Computed values

LiInSi2O6 in C2/c, (001) surface, 5.1 Å film
functional: HSE
ionization potential: 7.02 eV

RhTeBr, sheet
functional: GGA-PBEsol
ionization potential: 5.74 eV

BiVO4 in Pbcn, (010) surface, 5.9 Å film
functional: HISS
ionization potential: 8.94 eV

InGa2BAs4 in R3m, (11-20) surface, 3.9 Å film
functional: HSE03
ionization potential: 5.64 eV

monoclinic BaPdO3 in C2/m, #12, (1 0 0)-oriented surface, slab thickness = 9.7 Å
functional: HSE
ionization potential: 4.89 eV

palladium dichloride, neutral Cl vacancy in a sheet, 36-site supercell
functional: GGA-PBEsol
ionization potential: 5.78 eV

Bi2SSeI2, sheet
functional: BLYP
remark: doubtful
ionization potential: 5.78 eV

GaAs in P42/mnm, (100) surface, 6.9 Å film
functional: PBEsol+D3(BJ)
ionization potential: 5.13 eV
observed: GaAs (F-43m): ionisation energy = 5.4 eV (single crystal, (100) face, 298 K, photoemission yield spectroscopy)

triberyllium dinitride, film, in (10-10) orientation,, about 7 Å thick, with zinc in place of the outermost beryllium
functional: HSE
ionization potential: 4.76 eV

hexagonal Na2TaVSe4 in P-6m2, #187, (11-20)-oriented surface, slab thickness = 8.6 Å
functional: HSE
ionization potential: 4.48 eV

Cs2Ga3 in I4/mmm, (101) surface, 5.8 Å film
functional: GGA-PBEsol
ionization potential: 1.65 eV

cubic MgS2 in Pa-3, #205, (0 0 1)-oriented surface, slab thickness = 9.1 Å
functional: GGA-PBEsol
ionization potential: 5.57 eV